Computed values

1. La3AgSn3 (C2/m), neutral Sn vacancy: PBEsol total magnetic moment difference (cell with one vacancy minus perfect cell) 0.00 μB
2. AgCuCdSnSe4 (I-4): r2SCAN+rVV10 volume 25.8 Å³/atom
3. Cd24Be7PdSe32 (P-43m): r2SCAN+rVV10 (remark: the magnetic order is undecided) magnetic moment 0.03 μB/atom
4. Ni(NO3)2·2H2O (P21/c): r2SCAN+U+rVV10 modulus of elasticity in shear 21 GPa, elastic modulus 53 GPa
5. Ti2VO4 (Fdd2): r2SCAN+U+rVV10 magnetic moment 0.14 μB/atom
6. Ge2Sb2S5 (P-3m1): r2SCAN+rVV10 theoretical density 4.57 g/cm^3, ΔE vs. competing phases 109 meV atom⁻¹, cohesive energy of the solid 3.45 eV/atom
7. 2H-AgInO2 (P63/mmc), (10-10) facet: r2SCAN+rVV10 electron affinity χ from a semilocal functional 5.16 eV, VBM depth below vacuum (semi-local functional) 5.91 eV
8. Zr4NbGa3 (I4/mcm), (111) facet: r²SCAN vacuum work function 3.89 eV
9. tetragonal SrHfO3: r²SCAN ion-clamped dielectric constant (r²SCAN) 4.08
10. SrSn3Se4 (Pm): r²SCAN magnetic moment 0.00 μB/atom
11. La3AgSnS7 (P63): HSE06 theoretical E_gap 2.95 eV
12. Zr3CBi (Cmcm): r2SCAN+rVV10 modulus of elasticity in shear 68 GPa, elastic modulus 174 GPa
13. BaTeO4 (P21/c), (001) facet: r²SCAN ionization energy 5.56 eV
14. TeF4 (P212121): r2SCAN+rVV10 theoretical density 4.78 g/cm^3, ΔE vs. competing phases -196 meV atom⁻¹, cohesive energy of the solid 3.48 eV/atom [experiment: density = 4.21 g/cm³ (orthorhombic, single crystal, from lattice constants, X-ray diffraction)]
15. AgIn2SbTe2 (I-4m2): r2SCAN+rVV10 volume 33.9 Å³/atom
16. rock-salt LuS, (100) facet: r²SCAN vacuum work function 2.35 eV